Computed values

* pristine Ir(111), C atom (bonded to 3 H and C; one of 3 alike) of intact adsorbed tBuOH, coverage 0.98 per nm²: r²SCAN ΔSCF on r²SCAN+rVV10 geometries (remark: not checked against measurements) core-level C 1s binding-energy shift (relative to C bonded to 3 H and C in gaseous tBuOH, after adding the adsorbate-free surface's work function) -0.64 eV, initial-state part of the C 1s shift (relative to C bonded to 3 H and C in gaseous tBuOH, after adding the adsorbate-free surface's work function) 1.44 eV, final-state (screening) part of the C 1s shift (relative to C bonded to 3 H and C in gaseous tBuOH, after adding the adsorbate-free surface's work function) -2.08 eV
* amorphous In-Zn-O with In:Zn = 1:3, In atom (bonded to 5 O; 3.64 Å from the defect) at an O vacancy holding two H (charge +2; as one H on metal and a hydroxyl; the missing O was bonded to 3 In and 1 Zn; nearest metals Zn at 1.7 Å, In at 2.0 Å, In at 2.6 Å, In at 3.0 Å and In at 3.6 Å): HSE06 on r²SCAN geometries (remark: such values missed their lab check, which had only other elements; a learned potential made the glass) ¹¹⁵In quadrupolar coupling constant C_Q 275 MHz
* phosphorus-doped oxide (PSG) with 1 P per 8 Si (Si32P4O74 cell), reaction P-O + H2S → P-SH + H-O of one molecule with one P-O bond, at one 1.56 Å bond picked as typical, with the attacked P bonded to 4 O, and the leaving O to 1 P and 1 Si at an angle of 153° to the bond, with the molecule beside it, before it reacts: r²SCAN+rVV10 (remark: the glass is a bond-switching model) P–O distance for the scissile bond (attacked to departing atom) 1.55 Å, r(P_attacked–S_molecule) 3.44 Å, distance of the transferred hydrogen atom from the molecule's sulfur atom 1.35 Å, distance between the leaving O and the transferred H 4.13 Å
* clean (101)-oriented anatase-type TiO2 surface, surface O atom (bonded to 2 Ti, and to Hf of the adsorbate; level with the adsorbate-free surface's top heavy atom; one of 3 alike) beside the adsorbed product of the step Hf(NMe2)3* → Hf(NMe2)2* + NMe2* (earlier: Hf(NMe2)4 dissociates at its bond to NMe2), coverage 0.86 per nm²: HSE06 ΔSCF on r²SCAN+rVV10 geometries (remark: its lab check passed, but had no case like this; the product may have lower forms) E_B(O 1s) (adsorbate-free surface E_vac = 0, calibrated to one experimental line) 535.65 eV, O 1s relative binding energy (substrate line set to zero) 0.00 eV